Simulation summary

Sc$_3$RuCoAl$_3$Ga in P$\bar{6}$, hexagonal
functional: r²SCAN
N(E) within ~0.4 eV of E$_F$: 0.528 states/eV per atom
formation energy referenced to the P$\bar{6}$ phases of Sc$_3$RuCoGa$_4$ and Sc$_3$RuCoAl$_4$: -40.82 meV/atom

La2Rh2Zn, (001) film, about 12 Å thick (on the ordered crystal's own axes)
functional: optB88-vdW
vacuum work function: 3.24 eV

Au$_6$Sn$_3$Bi in Cmc2$_1$, orthorhombic
functional: HSE
N(E) within ~0.4 eV of E$_F$: 0.285 states/eV per atom

MgAg$_2$Cu in I$\bar{4}$m2, tetragonal
functional: PET-OMat-S (machine-learned potential)
cell volume per atom: 16.4 Å³ per atom

NbMo3S3Se5 in Cm
functional: rev-vdW-DF2
N(E) within ~0.4 eV of E$_F$: 0.336 states/eV per atom

CaCu2In in Pmma
functional: PBEsol+D3(BJ)
remark: doubtful: it includes the strain energy of another functional's geometry
ΔH$_f$: -0.24 eV per atom

ordered Ta$_{0.5}$Nb$_{0.5}$W$_3$ in P4/mmm, tetragonal, neutral missing tungsten atom (VW) (site 1 of 3), 32-atom supercell, referenced to the pure elements
functional: r²SCAN
energy of formation: 5.66 eV

MgSb$_2$F$_8$ in C2/m, monoclinic, sheet, 1-layer-thick film
functional: PBEsol+D3(BJ)
electron affinity: 1.34 eV